{"compound": "BaAu3Ge", "space_group": "P4/nmm, #129", "system": "dilute B_Ge defect", "method": "r²SCAN", "enthalpy of solution at saturation [eV]": 1.32, "solute-induced volume change [Å³ per solute atom]": -10.3}
{"compound": "Mo2N", "space_group": "I41/amd", "system": "dilute Au solute", "method": "r²SCAN", "remark": "it replaces Mo", "enthalpy of solution at saturation [eV]": 1.92, "solute-induced volume change [Å³ per solute atom]": 5.5}
{"compound": "L12 Mn3Ir", "system": "vanadium dissolved at low concentration", "method": "r²SCAN", "remark": "it replaces Mn", "enthalpy of solution at saturation [eV]": 0.28, "solute-induced volume change [Å³ per solute atom]": 0.7, "solute magnetic moment [Bohr magnetons]": -2.2}
{"compound": "ScTi2N3", "space_group": "Immm, #71", "system": "dilute O_N defect", "method": "r²SCAN", "enthalpy of solution at saturation [eV]": 0.82, "solute-induced volume change [Å³ per solute atom]": 0.7}